| formula | space group | method | density ρ [g/cc] | E_compound − E_competing phases [meV per atom] | total density of states (TDOS) at EF [per eV per atom] |
|---|---|---|---|---|---|
| Hf2AsTe2 | No. 166 | PBEsol | 9.19 | -18 | 0.33 |